DFT results

With r2SCAN+U, we obtain for manganese gallate (Imma) a magnetic moment per atom of 0.00 μB/atom.
Calculations on TiNbFe4 (F-43m) with r2SCAN yield an average atomic basin volume of titanium from Bader analysis of 10.5 Å^3, an average atomic basin volume of niobium from Bader analysis of 15.5 Å^3 and an average atomic basin volume of iron from Bader analysis of 13.6 Å^3.
With r2SCAN+U, we obtain for FeSc2VO6 (P1) an average atomic basin volume of iron from Bader analysis of 9.6 Å^3, an average atomic basin volume of scandium from Bader analysis of 8.5 Å^3, an average atomic basin volume of vanadium from Bader analysis of 7.0 Å^3 and an average atomic basin volume of oxygen from Bader analysis of 12.7 Å^3.
Calculations on CrP2O8 (C2/c) with r2SCAN yield a Cr-site Vzz of -6.32 ×10²¹ V/m², an EFG asymmetry (Cr) of 0.54, a size of the Cr NMR quadrupolar coupling CQ of 22.9 MHz, a frequency of the uppermost Cr NQR line of 12.0 MHz, a P-site Vzz of 3.31 ×10²¹ V/m² and an EFG asymmetry (P) of 0.43.
Calculations on Sc5SnBi4 (I4/m) with r2SCAN+rVV10 yield an average atomic basin volume of scandium from Bader analysis of 12.8 Å^3, an average atomic basin volume of tin from Bader analysis of 39.4 Å^3 and an average atomic basin volume of bismuth from Bader analysis of 40.4 Å^3.
With r2SCAN, we obtain for Ba2Cu3 (R-3m) an occupation n_5p per Ba atom of 6.0, a Ba 5p-band center vs. EF (occupied states) of -13.96 eV, an occupation n_3d per Cu atom of 9.9 and a Cu 3d-band center vs. EF (occupied states) of -2.79 eV.
Calculations on RbK2CrH6 (Fm-3m) with r2SCAN yield a magnetic moment per atom of 0.00 μB/atom.
Calculations on Tl2Ag2US4 (C2/m) with r2SCAN yield a computed E_gap of 0.67 eV.
With r2SCAN, we obtain for CaTaNi10 (Pmmm) an intraband plasma frequency of 3.51 eV, a √⟨v_F²⟩ of 2.81 ×10⁵ m/s, a λ × ρ0 of 12.8 ×10⁻¹⁶ Ω m², a minimum plasma frequency of 2.82 eV, a ħω_p (max) of 4.08 eV and a ρ0λ along the best axis of 9.56 ×10⁻¹⁶ Ω m².
Calculations on Tl3NiMn2F9 (P-3m1) with r2SCAN+U yield a hole effective mass in the ab plane of 15 mₑ.
Calculations on ScFeC2 (Amm2) with r2SCAN yield a volume per atom of 10.6 Å³/atom.
With r2SCAN+rVV10, we obtain for rock salt strontium polonide an energy separation between the two highest valence bands of 0.00 eV.
With r2SCAN, we obtain for KMg3(CO3)4 (R32) an occupation n_3p per K atom of 6.0, a K 3p-band center vs. EF (occupied states) of -10.90 eV, an occupation n_2p per C atom of 1.4, a C 2p-band center vs. EF (occupied states) of -6.10 eV, an occupation n_2p per O atom of 4.9 and an O 2p-band center vs. EF (occupied states) of -3.34 eV.
Calculations on RbZrS2F (P21/m) with r2SCAN+rVV10 yield an electron effective mass along b of 0.35 mₑ and an electron effective mass along c of 5.4 mₑ.
Calculations on Zr2MoGe6 (C222) with r2SCAN yield a reflectance at 450 nm of 56 %, a reflectance at 550 nm of 57 %, a reflectance at 633 nm of 55 % and a reflectance at 650 nm of 55 %.
Calculations on K2TlPuF6 (P21/c) with r2SCAN+U yield a depth of the other spin channel's band edge below the valence band maximum of 2.91 eV and an E_CBM(opposite spin) − E_CBM of 0.14 eV.
Calculations on RbLuFeO3 (Cmcm) with r2SCAN+U yield a ΔE to next VB (same spin) of 0.37 eV.
Calculations on MgHfF6 (Fm-3m) with HSE06 yield a computed E_gap of 9.73 eV.
With r2SCAN, we obtain for Mo3FeB3 (Cmcm) a m(Fe) of 1.74 μB.
With r2SCAN with spin–orbit coupling, we obtain for BaGeAs2 (C2/c) a valence-band spin splitting Δv of 0.00 meV, a linear spin-splitting coefficient for holes of 0.00 eV Å, a magnitude of the conduction-band spin splitting of 0.00 meV and a CB spin-splitting coefficient α of 0.00 eV Å.
With r2SCAN, we obtain for TiTa14W (Cmmm) a mean Bader effective charge QB of Ti of 1.08 e, a mean Bader effective charge QB of Ta of 0.00 e and a mean Bader effective charge QB of W of -1.10 e.
Calculations on Ba4Ir2Ga3 (C2/m) with r2SCAN yield an intraband plasma frequency of 2.53 eV, a √⟨v_F²⟩ of 3.76 ×10⁵ m/s, a λ × ρ0 of 31.0 ×10⁻¹⁶ Ω m², a minimum plasma frequency of 2.02 eV, a ħω_p (max) of 3.29 eV and a ρ0λ along the best axis of 20.2 ×10⁻¹⁶ Ω m².
Calculations on LiY2Ir (Fm-3m) with r2SCAN yield a real dielectric function ε1(633 nm) of 0.11 and a dielectric loss factor ε″ at 633 nm wavelength of 11.
With r2SCAN+U, we obtain for CaMn2F10 (C2) a hull distance of 52 meV/atom and a theoretical density of 3.01 g/cc.
Calculations on RbAlSi (P4/nmm) with r2SCAN yield a distance between the nearest aluminum and silicon atoms of 2.59 Å and a distance between the nearest rubidium and silicon atoms of 3.43 Å.
With r2SCAN, we obtain for Ti6IrN (P-1) a mean Bader effective charge QB of Ti of 0.82 e, a mean Bader effective charge QB of Ir of -3.01 e and a mean Bader effective charge QB of N of -1.93 e.
With r2SCAN, we obtain for YCr6Si6 (Amm2) a resistivity × MFP, worst axis of 56.7 ×10⁻¹⁶ Ω m².
Calculations on Sc2Ni (C2/m) with r2SCAN yield an E_f of -0.32 eV atom⁻¹.
With r2SCAN, we obtain for Ca3Pd4Ge2 (C2/m) an intraband plasma frequency of 4.00 eV, a √⟨v_F²⟩ of 5.91 ×10⁵ m/s, a λ × ρ0 of 20.2 ×10⁻¹⁶ Ω m², a minimum plasma frequency of 1.46 eV, a ħω_p (max) of 5.96 eV and a ρ0λ along the best axis of 10.4 ×10⁻¹⁶ Ω m².
With r2SCAN+rVV10, we obtain for Rb2CaThSe4 (P2/m) an elastic stiffness constant C11 of 65.4 GPa, an elastic stiffness constant C12 of 19.9 GPa, an elastic stiffness constant C13 of 22.6 GPa, an elastic stiffness constant C22 of 72.6 GPa, an elastic stiffness constant C23 of 23.2 GPa and an elastic stiffness constant C33 of 61.0 GPa.
Calculations on ZnGa3Al (P-1) with r2SCAN yield a real dielectric function ε1(633 nm) of -40 and a dielectric loss factor ε″ at 633 nm wavelength of 38.
With r2SCAN+rVV10, we obtain for C16H10I2O2 (C2/c) an occupation n_5p per I atom of 4.8 and an I 5p-band center vs. VBM (occupied states) of -1.50 eV.